{"compound": "KVCl6", "space_group": "F-43m", "method": "HSE06", "E_f [eV per atom]": -1.29}
{"compound": "ordered Cs0.5Na0.5H2N", "space_group": "Pm", "method": "r²SCAN", "remark": "without LO-TO splitting", "ω_max(Γ) [cm-1]": 3475}
{"compound": "dinickel boride", "space_group": "C2/m", "lab value": "Ni2B (I4/mcm): resistivity = 14 μΩ cm (298 K)", "method": "r²SCAN", "electron-phonon resistivity at 300 K [μΩ-cm]": 8.5}
{"compound": "AuCd2GaO4", "space_group": "I-42m", "method": "optB86b-vdW", "remark": "doubtful: it includes the strain energy of another functional's geometry", "E_f [eV per atom]": -1.07}
{"compound": "Mg2CdSnS4", "space_group": "R3m", "method": "r²SCAN", "softest optical mode frequency at q = 0 (negative if unstable) [cm-1]": 56.83}
{"compound": "Ti2MoCu", "space_group": "P4/mmm", "method": "SevenNet-0 (machine-learned potential)", "E_f [eV per atom]": -0.25}
{"compound": "CdSiN2", "space_group": "I-42d", "system": "(001) biaxial strain, ε = +2.4%", "method": "r2SCAN+D4", "energy relative to the unstrained structure [meV per atom]": 8.593, "average in-plane stress (tensile positive) [GPa]": 4.820}
{"compound": "BeCd3S2Se2", "space_group": "R3m", "system": "(10-10) biaxial strain, ε = +0.5%", "method": "BEEF-vdW", "average volume per atom [A^3/atom]": 25.3}
{"compound": "HfNbMo2N4", "space_group": "P2/m", "method": "HSE06", "remark": "doubtful: it includes the strain energy of another functional's geometry", "E_f [eV per atom]": -0.81}
{"compound": "HfV2In4", "space_group": "I4/mmm", "method": "WC", "density of electronic states g(E) within roughly 0.2 eV on either side of the Fermi level [states/eV per atom]": 0.511}
{"compound": "Sr2MgBi2", "space_group": "Cmc21", "method": "PBEsol", "remark": "without LO-TO splitting", "ω_max(Γ) [cm-1]": 233}
{"compound": "Hf3S5Se", "space_group": "R3", "method": "r2SCAN+D3(BJ)", "conduction-band effective mass [m0]": 0.60}
{"compound": "KSeBiS", "space_group": "Cm", "method": "PBE0", "remark": "doubtful: this method may have relaxed the cell to another structure than the given one", "average volume per atom [A^3/atom]": 33.7}
{"compound": "Cu3PtGa4", "space_group": "P4/mmm", "system": "cell parameters taken from Ir3PtGa4", "method": "vdW-DF2", "density of electronic states g(E) within roughly 0.2 eV on either side of the Fermi level [states/eV per atom]": 0.412}
{"compound": "Ga2Al2N3P", "space_group": "Cm", "method": "MACE-MPA-0 (machine-learned potential)", "remark": "without LO-TO splitting", "ω_max(Γ) [cm-1]": 616}
{"compound": "TiIrRhPt", "space_group": "Pmmm", "system": "under uniaxial strain of +3% in the [100] direction, other dimensions fixed", "method": "PET-OMAD-S (machine-learned potential)", "remark": "without LO-TO splitting", "ω_max(Γ) [cm-1]": 201}
{"compound": "Ag2AsS3", "space_group": "Imm2", "system": "(100) biaxial strain, ε = -1.5%", "method": "TM", "remark": "doubtful: it relaxed to a cell whose proportions differ from the given one's by over 8%", "calculated bandgap [eV]": 0.00}
{"compound": "MgHfIrZn", "space_group": "F-43m", "method": "optB88-vdW", "softest optical mode frequency at q = 0 (negative if unstable) [cm-1]": 100.3}
{"compound": "BaMg2SeS2", "space_group": "Immm", "system": "under uniaxial strain of +3% in the [001] direction, other dimensions fixed", "method": "GLLB-SC", "calculated E_g (direct) [eV]": 3.967}
{"compound": "WCuNi2", "space_group": "I-4m2", "method": "PBEsol", "average volume per atom [A^3/atom]": 11.8}
{"compound": "antiperovskite La3InO", "system": "at 1 gigapascals", "method": "MACE-MPA-0 (machine-learned potential)", "average volume per atom [A^3/atom]": 25.6}
{"compound": "Mo4Pt3Ir", "space_group": "Cmm2", "method": "r²SCAN", "average volume per atom [A^3/atom]": 15.0}
{"compound": "Ta3Mo2Rh", "space_group": "P4/mmm", "method": "rSCAN", "remark": "doubtful: it includes the strain energy of another functional's geometry", "E_f [eV per atom]": -0.31}
{"compound": "Sr3PbO4", "space_group": "Amm2", "method": "r²SCAN", "average volume per atom [A^3/atom]": 17.4}
{"compound": "ordered Mg0.4Hg0.6S0.2Te0.8", "space_group": "R3m", "method": "HSE06", "calculated E_g (direct) [eV]": 0.327}
{"compound": "Pb7C3", "space_group": "Imm2", "method": "LDA", "remark": "doubtful: it includes the strain energy of another functional's geometry", "E_f [eV per atom]": 1.04}
{"compound": "ordered CaInI1.5Cl1.5", "space_group": "Cm", "method": "PBEsol", "remark": "doubtful: two programs disagree under PBEsol", "conduction-band effective mass [m0]": 3.01}
{"compound": "AuInSb", "space_group": "P3m1", "method": "PBEsol", "E_f [eV per atom]": -0.07}
{"compound": "HfZrSbN", "space_group": "P-6m2", "method": "r2SCAN-L", "density of electronic states g(E) within roughly 0.2 eV on either side of the Fermi level [states/eV per atom]": 0.396}
{"compound": "ScTi2Co3", "space_group": "P4/mmm", "method": "r2SCAN+rVV10", "average volume per atom [A^3/atom]": 13.5}
{"compound": "HgSn3Te3Se", "space_group": "Amm2", "method": "HSE06", "E_f [eV per atom]": -0.26}
{"compound": "Cs2AcLaSeS3", "space_group": "Pm", "method": "B3PW91", "remark": "doubtful: it includes the strain energy of another functional's geometry", "ΔH_mix relative to Cs2AcLaS4 (P2/m) and Cs2AcLaSe4 (P2/m) [meV per atom]": 1.585}